[PET-OMat-S (machine-learned potential)] In₃Ga₃P₄Sb₂ in P3m1 (remark: without LO-TO splitting): highest Γ-point phonon frequency = 337 cm^-1
[PET-OMAD-S (machine-learned potential)] BaAgZn₂ in R3̄m (remark: without LO-TO splitting): highest Γ-point phonon frequency = 175 cm^-1
[CHGNet 0.3.0 (machine-learned potential)] Mn₃V₂O₈ in P1̄, lattice fixed to that of Zn₃V₂O₈ (remark: without LO-TO splitting): highest Γ-point phonon frequency = 749 cm^-1
[PET-OMat-S (machine-learned potential)] TiRuIrAl in F4̄3m (remark: without LO-TO splitting): highest Γ-point phonon frequency = 313 cm^-1
[PET-OMat-S (machine-learned potential)] BaPt₂As in I4̄2d, uniaxial [110] strain of -3% (remark: without LO-TO splitting): highest Γ-point phonon frequency = 303 cm^-1
[r²SCAN] ZrCoNiSi2 in I-4m2, +2% uniaxial strain along [001] (remark: without LO-TO splitting): highest Γ-point phonon frequency = 476 cm^-1
[HSE] CsLiMnTe₂ in I4̄m2, ε_biax = +1.6% in the (001) plane, all other strains zero (remark: not the ground state; without LO-TO splitting): highest Γ-point phonon frequency = 293 cm^-1
[GGA-PBEsol] RhCuAl₆ in Fm3̄m (remark: without LO-TO splitting): highest Γ-point phonon frequency = 404 cm^-1
[r²SCAN] chalcopyrite AgAlS₂, +1.2% (001) biaxial strain (remark: without LO-TO splitting): highest Γ-point phonon frequency = 442 cm^-1
[GGA-PBEsol] MgYPdAg in F4̄3m (remark: without LO-TO splitting): highest Γ-point phonon frequency = 223 cm^-1
[MACE-MPA-0 (machine-learned potential)] Ag₂ZnPbTe₄ in I4̄2m, at 4 gigapascals (remark: without LO-TO splitting): highest Γ-point phonon frequency = 201 cm^-1
[HISS] Ba₂Sn₃O₈ in C2/m, +1.5% (001) biaxial strain (remark: without LO-TO splitting): highest Γ-point phonon frequency = 660 cm^-1